{"formula": "orthorhombic nickel germanide", "sg": "#62", "xc": "LDA", "density of states within about 0.2 eV of the Fermi energy [states/eV per atom]": 0.265}